{"compound": "interstitial O in amorphous InGaZnO4 of low density (5.24 g/cm³)", "system": "at a site where it rests at charge 0 as a peroxide ion, with O bonded to In at 2.18 Å, In at 2.21 Å, and O bonded to Ga at 1.96 Å, In at 2.22 Å", "method": "HSE06 (relaxed in HSE06)", "remark": "a learned potential made the glass; not checked against measurements, and a related check on crystals missed; one site in one model; a lower form of another sort isn't counted", "(0/−) acceptor level below the conduction band [eV]": 0.92, "(−/2−) double acceptor level below the conduction band [eV]": 1.84, "(0/−) acceptor level above the valence band [eV]": 1.71, "(−/2−) double acceptor level above the valence band [eV]": 0.79}
{"compound": "methylated amorphous SiO2 (a model of SiOCH), with 2.8 Si-CH3 and 1.4 OH per nm²", "system": "reaction [C4H7O2]* + Ru(tmm)(CO)3 → [C4H7O2]Ru(tmm)(CO)2* + CO (Ru(tmm)(CO)3 = tricarbonyl(trimethylenemethane)ruthenium) at a full inhibitor layer of butanoic acid (bound by nPrCOOH + OH* → C4H7O2* + H2O; 0.7 per nm²), 1.45 nm² cell", "method": "r²SCAN+rVV10", "remark": "not checked against measurements; an unconfirmed saddle; one patch of a glass that a learned potential made; the slab may have a lower form", "apparent activation energy relative to the separated reactants [eV]": 1.42, "activation barrier from the adsorbed state [eV]": 1.99}
{"compound": "hydroxylated (001)-oriented monoclinic HfO2 surface with 7.6 × 10¹⁴ bridging OH/cm²", "system": "band of the antisymmetric C-H stretch of CH3 bonded to Si (6 modes per cell) at the reacting site after the step O-H* + SiMe3(NMe2) → O-SiMe3* + HNMe2, cell covering 1.1 square nanometres", "method": "r²SCAN+rVV10", "remark": "not checked against measurements; the product may have lower forms", "out-of-plane IR intensity per cell [km/mol]": 22}
{"compound": "Ru(0001)-(2×2) with 0.25 ML of O in hcp sites", "system": "O atom (bonded to C, and to Ru of the surface; one of 2 alike) of intact adsorbed RuCpEt(CO)2, adsorbed at an areal density of 0.99/nm²", "method": "PBEsol ΔSCF on r²SCAN+rVV10 geometries", "remark": "its lab check passed, but had no case like this; at best metastable, as a reacted form is lower", "O 1s BE (vs. E_F, one-point calibration to experiment) [eV]": 531.27}
{"compound": "Si(100)(2×1)-H, one H atop each dimer atom", "system": "etch step H(g) → H (on its neighbour Ge), with the surface's Si-Ge parted (the first reaction of H• near the Si-Ge back bond of (*Ge)2(*SiH)SiH; Ge in place of two of the site's Si neighbours), simulation cell with a 1.18 nm² cross-section parallel to the surface", "method": "RPBE//r²SCAN+rVV10", "remark": "not checked against measurements", "reaction energy with the separated reactants as the zero of energy [eV]": -0.76}